DFT results

rhombohedral Al6CuLa2Si4 in R-3m by HSEsol -> calculated band gap 0.00 eV
cubic Au5Y in F-43m, nickel on the gold site (NiAu) (6-fold site), x_Ni = 20% by r²SCAN -> lattice constant a 7.563 Å, mean distance from the doped site to its 6 nearest neighbours 2.618 Å, change in volume per atom -7.607 %
Au2In in Cmc21, (100) surface, 4.4 Å film by vdW-DF-cx (remark: doubtful: the cells may differ in a second way, such as a distortion that only some of them made, so their differences needn't come from the stated change) -> work function 4.31 eV
rhombohedral Al4Pt2Co in R-3m by PBEsol -> energy of formation -0.89 eV per atom
monoclinic RuMoV2CN in C2 by rev-vdW-DF2 -> density of states within about 0.4 eV of the Fermi level 0.663 states/eV per atom
hexagonal NiPdCo2 (11-20) surface in P-6m2, 5.1 Å thin film by PBEsol -> net moment 1.14 μB per atom
triclinic Ni2B2ClF9 in P1, middle impurity pair by r²SCAN (remark: not the ground state) -> shortest distance between the two Cl atoms 3.864 Å
orthorhombic PtRuNb14 in Cmmm, neutral vacant niobium site (VNb) (site 4 of 6), 32 atoms per supercell by HSE06 -> density of states within about 0.4 eV of the Fermi level 0.839 states/eV per atom
Rh2Sn in Pnma, (001) surface, 8.0 Å film by HSE06 -> density of states within about 0.2 eV of the Fermi level 0.542 states/eV per atom
Sc3Ir3Ge2Si in P31m, Pd substituting for Ir, 1 in 9 by r²SCAN -> density of states within about 0.4 eV of the Fermi level 0.342 states/eV per atom
hexagonal Cu3SrGe2 in P63/mmc, neutral vacant germanium site (VGe), 36 atoms per supercell by PBEsol -> density of states within about 0.4 eV of the Fermi level 0.401 states/eV per atom
orthorhombic Au4Mg4Sr3 in Immm, neutral magnesium-on-gold antisite (MgAu) (8-fold site), 33 atoms per supercell by r²SCAN -> mean outward shift of the defect site's first shell of neighbours 0.092 Å, largest shift of a host atom 0.252 Å
SrCaHgP2 in Cmc21 by PBEsol -> bulk modulus 52 GPa
hexagonal In3AuNi2Y3 in P-62m by vdW-DF2 (remark: doubtful: it includes the strain energy of another functional's geometry) -> energy of formation -0.46 eV per atom
monoclinic InTi3N (100) surface in C2/m, 4.4 Å thin film by PBEsol -> density of states within about 0.2 eV of the Fermi level 1.163 states/eV per atom
tetragonal Cr2W3 (110) surface in P4/mmm, 6.4 Å thin film by r²SCAN -> density of states within about 0.2 eV of the Fermi level 0.890 states/eV per atom
tetragonal VKRb2OF5 in I4mm by PBEsol -> largest spin moment on one atom 0.990 μB
trigonal PbClI in P3m1, sheet, 4 layers thick by HSE12 -> calculated smallest direct gap 3.588 eV
CeAl2Ge2 in P-3m1 by optB86b-vdW+SOC -> density of states within about 0.2 eV of the Fermi level 1.542 states/eV per atom, largest spin moment on one atom 0.740 μB, largest orbital moment on one atom, in size 0.495 μB
wolframite-type ferric vanadate, neutral vacant iron site (Va_Fe), 24-atom supercell, elemental reference states by r²SCAN (remark: not the ground state) -> defect formation energy 6.27 eV
tetragonal Mn5CuS8 in I-4m2, aluminum on the manganese site (AlMn) (4-fold site), sublattice concentration 1/10 by PBEsol -> lattice constant a 6.761 Å, lattice constant c 9.561 Å, mean distance from the doped site to its 4 nearest neighbours 2.253 Å, change in volume per atom 0.732 %
tetragonal lutetium phosphate in I41/a, neutral vacant lutetium site (VLu), 24-atom supercell, elemental reference states by HSE06 (remark: doubtful: it includes the strain energy of another functional's geometry) -> defect formation energy 16.32 eV
tetragonal Sc4GeS3 in I4/mmm by SevenNet-0 (machine-learned potential) (remark: without LO-TO splitting) -> top optical phonon 273 cm⁻¹
orthorhombic Zr8SeS3 in Imm2 by PBEsol -> energy of mixing from Zr2S and Zr2Se in the P63/mmc structure 6.723 meV/atom